Computed values

(0001) face of ruthenium with 25% of its hcp hollows filled by oxygen in a 2×2 superstructure, Cl atom (bonded to 3 Ru of the surface) of reacted HCl (split into Cl (on Ru) and H (on Ru)), adsorption density 0.99 nm⁻² / r2SCAN on r2SCAN+rVV10 geometries (remark: other products may be lower) / Cl Bader charge (ground state): -0.41 e / Cl Bader charge (core-hole state, incl. hole charge): 0.00 e / change in adsorbate Bader electron population from the ground state to the core-hole state (overestimates electron transfer): 0.58
bcc V(110) / bcc Mo(110) junction, listed bottom to top, strain ≤ 2.8%, close-packed rows parallel / r²SCAN (remark: an idealized interface) / bottom V net Bader charge per unit interface area: 3.9 e/nm² / electrons lost per unit area by the upper Mo (Bader analysis, negative if gained): -3.9 e/nm²
a-InGaZnO4 (low density, 5.53 g/cc), O atom (bonded to 1 In, 1 Ga and 1 Zn; 3.20 Å from the defect) at interstitial H (charge -1; as H on metal; nearest metals Zn at 1.7 Å, In at 1.9 Å, Zn at 2.9 Å, In at 2.9 Å and In at 3.4 Å) / HSE06 on r2SCAN geometries (remark: such values missed their lab check; a learned potential made the glass; usually not the lowest form at this charge) / ¹⁷O quadrupole coupling constant (C_Q): 5.51 MHz
NO adsorbed on Si-terminated IrSi(011) (axes b < a < c) / rev-vdW-DF2 / nearest surface Ir distance from adsorbate N: 2.00 Å / nearest surface Si distance from adsorbate O: 1.80 Å / intramolecular N–O bond length of the adsorbed species: 1.37 Å
cubic In2O3, point defect Ar_i, most stable configuration on the diffusion path / HSE06 (remark: not checked against measurements) / relaxation volume of the defect with charge 0: 21.7 Å³
gaseous Pd(PF3), name: (trifluorophosphine)palladium / ωB97M-V//ωB97X-D3(BJ) / Pd(5s) character of the attached electron's orbital at the anion's equilibrium geometry: 52 % / P(3s) character of the attached electron's orbital at the anion's equilibrium geometry: 7 % / added-electron orbital character not attributable to occupied free-atom shells (geometry-optimized anion): 37 % / rms radius of the added electron's orbital at the anion equilibrium geometry: 2.6 Å
corundum (Al2O3), point defect Hf_Al, net magnetization 0 μB (q = +1), 1 μB (q = 0) / DD-r2SCAN (remark: from an extrapolated curve; such barriers missed their lab check, and real ones can be far lower) / classical electron capture barrier at charge +1 from the configuration coordinate diagram: 0.31 eV
polar orthorhombic (Pca21) Hf0.5Zr0.5O2 with Ti on 6.25% of the cation sites, ε_biax = +2%, (111) film, one Hf15Zr15Ti2O64 SQS, monodomain, axes: 1 long, 3 along P (P = 0 in fluorite) / r2SCAN+rVV10 (remark: not checked against measurements) / elastic tensor component C11: 244 GPa / elastic tensor component C22: 366 GPa / elastic tensor component C33: 367 GPa / elastic tensor component C23: 107 GPa / elastic tensor component C13: 54 GPa / elastic tensor component C12: 79 GPa
monoclinic HfO2, point defect H_i, charge state -1, free-carrier scattering neglected, directionally averaged / PBEsol (partly with r2SCAN force constants) + T-matrix and Boltzmann transport (remark: the same calculation in r2SCAN missed its lab check on dopants that give free carriers; the defect's scattering is probably a little low; the host's anharmonic force constants fit less well than usual) / critical defect concentration for a 10% drop in κL at room temperature: 7.3e+19 cm^-3
beta-Si3N4 (P6_3/m), point defect Re_Si, lowest-energy configuration for each charge state / DD-r2SCAN (remark: the supercell may bias an open shell's anisotropy; not checked against measurements) / biaxial strain coefficient of the formation energy, (001) plane, tensile strain positive, charge state q = 0: -133 meV/% / lowest slope of formation energy vs. tensile strain among defect orientations, uniaxial stress along [100], charge 0: -106 meV/% / dE_f/dε for uniaxial stress ∥ [100] (ε > 0 in tension, q = 0, max. over orientations): 24 meV/%
Nb-doped 2H-WS2 (P63/mmc) with 3.12% of W sites substituted (5.7×10²⁰ cm⁻³), bulk layered structure, periodically repeated neutral impurities, r2SCAN+rVV10 lattice of the pure host, spin-orbit coupling not included / LAK on r2SCAN+rVV10 geometries (remark: the same calculation in HSE06 missed its lab check) / optical effective mass m*_opt (undoped host, rigid bands, same hole concentration): 0.744 m_e / unscreened plasma energy of the undoped host in the rigid-band approximation at the same hole concentration: 1.03 eV
the reaction CH3C(O)2CHC(CH3)O* → acac* + O* on Rh(211), acac: acetylacetonate / rev-vdW-DF2 (remark: not checked against measurements) / ΔrE for separately adsorbed species: -0.82 eV
(103) NbAl3 surface (I4/mmm), outer planes as cut: Nb/Al/Al/Al at depths of 0.0/0.6/1.2/1.7 Å, axes: 3.8 × 3.8 × 8.6 Å / RPBE//rev-vdW-DF2 (remark: not checked against measurements) / γ_surf (at mid-range chemical potentials): 2.60 J/m2
cyclo[C(CH2CH3)CH2CH2CHCH](ads) on Ni(111) / rev-vdW-DF2 / net charge of the adsorbed species by Bader analysis: -0.22 e / work function shift on adsorption at 1 adsorbate per 0.85 nm²: -1.21 eV / highest harmonic wavenumber of the adsorbate: 3013 cm-1
aqueous cleavage of the Si-Si bond of Si(OSiH3)(SiH3)(OH)-SiH3 (a cluster model of silicon with oxygen) by HF2⁻, 3 additional explicit H₂O, etchant at 1 mol L⁻¹, associative reaction path / PBE0-D3(BJ)/SMD//B3LYP-D4 (remark: this method missed its lab check) / G(reactant complex) − G(separated reactants) at 25 °C: 20.4 kJ mol⁻¹ / free energy of activation from the separated reactants to the first transition state at 25 °C (Si–F bond formation with 2 hydrogen transfers): 42.6 kJ mol⁻¹ / ΔG of the first intermediate (adduct) vs. separated reactants at 25 °C: 39.0 kJ mol⁻¹ / ΔG‡ of TS2 (Si–Si scission, 25 °C) measured from the separated reactants: 55.8 kJ mol⁻¹ / ΔG(IM2) relative to isolated reactants (bond cleaved, new group on central atom, T = 25 °C): 42.4 kJ mol⁻¹ / free energy of the H-transfer transition state TS3 relative to the isolated reactants at 25 °C: 43.8 kJ mol⁻¹
clean tungsten (110) surface, reaction Hf(NMe2)4 → C8H23HfN4* + H* (by C-H scission; Hf(NMe2)4 = tetrakis(dimethylamido)hafnium) at a full inhibitor layer of butanal (bound by butanal → C4H7O* + ½ H2; 4.0 per nm²), 1.48 nm² supercell, gas pressure 10 Pa / transition-state theory on r2SCAN+rVV10 (remark: not checked against measurements; a product has no bond to the surface, and might desorb; an unconfirmed saddle; with estimated vibrations) / log10 of the backward rate constant (s⁻¹) at 250 °C: 5.1
otherwise H-covered 4H-SiC(11-20), reaction C2H5* → H* + C2H4(g) (β-hydride elimination; the group's β H atom goes to the Si atom that bore the alkyl) at two bonded surface atoms (Si-C2H5 and C-H), A = 1.07 nm² per surface cell / transition-state theory on rev-vdW-DF2//r2SCAN+rVV10 (remark: not checked against measurements) / decadic logarithm of the kinetic constant for passing over the barrier, k in s⁻¹, at 1100 °C: -1.9 / decadic logarithm of the kinetic constant for passing over the barrier, k in s⁻¹, at 1350 °C: 0.5 / decadic logarithm of the kinetic constant for passing over the barrier, k in s⁻¹, at 1600 °C: 2.3
isolated neutral Ar–K atom pair, lowest state found, E_int/Vnn, with Vnn the nuclear repulsion energy / scalar-relativistic r2SCAN (remark: not checked against measurements) / screening function at an interatomic distance of 1.6 Å: 0.00475 / screening function at an interatomic distance of 1.8 Å: 0.00278 / screening function at an interatomic distance of 2 Å: 0.00156 / screening function at an interatomic distance of 2.2 Å: 0.000846 / screening function at an interatomic distance of 2.4 Å: 0.000452 / screening function at an interatomic distance of 2.6 Å: 0.000243
gas-phase reaction Zn(tBu)Cl → ZnCl + tBu / PBE0-D3(BJ) / Zn-L bond length in the reactant (L = leaving ligand, bound through C): 1.951 Å / cumulative Wiberg-Mayer bond order of the leaving ligand to the remaining fragment: 0.61 / relaxed bond stiffness (inverse compliance) of the bond being cleaved: 205 N/m / q_Bader(LG), reactant (LG = leaving group): -0.28 e / electronic bond dissociation energy without fragment relaxation: 286 kJ mol⁻¹
bare Mo(110), reaction Mo(NtBu)2(NMe2)2 → Mo(NtBu)(NMe2)2* + NtBu* (Mo(NtBu)2(NMe2)2 = bis(tert-butylimido)bis(dimethylamido)molybdenum) at a full inhibitor layer of bis(dimethylamino)dimethylsilane (bound by SiMe2(NMe2)2 → SiC6H17N2* + ½ H2; 2.0 per nm²), less one molecule per cell,, 1.54 nm² cell / rev-vdW-DF2//r2SCAN+rVV10 (remark: not checked against measurements; the inhibitors move aside, over an unknown barrier) / final-state energy with products adsorbed, relative to reactants at infinite separation: -1.61 eV
thermal ALD of TaSi2 on Si-terminated TaSi2(10-12) from TaBr5, then SiH3CH3, doses: 10 Pa for 2 s then 100 Pa for 10 s, with 5 s purges / a mean-field microkinetic model on rev-vdW-DF2 (worse than guessing on published processes) (remark: this model missed its lab check; some by-products' volatility is assumed; saturation is unsure, as dense layers rebuild the surface; no growth of TaSi2, with solid TaC favoured; that may be false, as this functional puts deposition too far uphill) / net areal density of Si atoms added per cycle at 100 °C: 0.00 atoms/nm² / net areal density of Ta atoms added per cycle at 100 °C: 0.00 atoms/nm²
In-doped β-Ga2O3 (C2/m, 4.17% of Ga sites substituted, 1.6×10²¹ cm⁻³), dopants: neutral and periodic, site neighbors: 6 O, lattice: undoped r2SCAN, site symmetry: m, SOC: off / TASK on r2SCAN geometries (remark: the same calculation in HSE06 missed its lab check) / computed Eg(doped) − Eg(undoped), taken between host-like band edges: 0.026 eV
polar orthorhombic (Pca21) HfO2 with uncompensated vacancies on 1.56% of the O sites, (111) film at 0% biaxial strain, Hf32O63 cell, single domain, axis 1 the long one and 3 along the polarization as counted from fluorite / r²SCAN (remark: not checked against measurements) / elastic tensor component C11: 390 GPa / elastic tensor component C22: 411 GPa / elastic tensor component C33: 397 GPa / elastic tensor component C23: 131 GPa / elastic tensor component C13: 112 GPa / elastic tensor component C12: 150 GPa
gas-phase reaction RuI3 → RuI2 + I / a collision-limit estimate on ωB97M(2)//PBE0-D3(BJ) (remark: not checked against measurements; spin-orbit coupling is treated only roughly) / common logarithm of an upper bound on the high-pressure-limit rate constant in s⁻¹ at 200 °C: -3.8 / common logarithm of an upper bound on the high-pressure-limit rate constant in s⁻¹ at 300 °C: -0.4 / common logarithm of an upper bound on the high-pressure-limit rate constant in s⁻¹ at 400 °C: 1.9